Computed values

When Sr₄Pd₃Pt [Pmm2] is calculated with r2SCAN meta-GGA, the density of states at the Fermi level with spin-orbit coupling is 0.23 per eV per atom. We ran r2SCAN meta-GGA on KRa₂BiO₅ [Immm] and found that its E above hull is 10 meV/atom, its E_coh per atom is 4.19 eV/atom, its theoretical density is 7.25 g/cc and its ΔEf with SOC is -1.892 eV/atom. When calcium copper selenite [C2/c] is calculated with r2SCAN meta-GGA, the electron effective mass along b is 14 m₀. We ran r2SCAN+rVV10 on PbSnCl4 [P21/c] and found that its E above hull is 56 meV/atom, its E_coh per atom is 3.25 eV/atom, its theoretical density is 4.51 g/cc and its ΔEf with SOC is -1.227 eV/atom.